Computed values

compound, space group, functional, assured hole density-of-states effective mass (HSE06) [m₀], HSE06 mean in-plane hole mass [m₀]
ordered W0.5Mo0.5Se2, P-6m2, HSE06, 0.75, 0.59